First-principles data

compound, space group, case, theory, net spin on all the Mg atoms [electrons], net spin on all the O atoms [electrons], net spin on all the Pt atoms [electrons]
MgO, Fm-3m, "Pt on Mg's site, charge +1, spin 1/2, about D4h symmetry", r²SCAN on HSE06 geometries, 0.01, 0.39, 0.60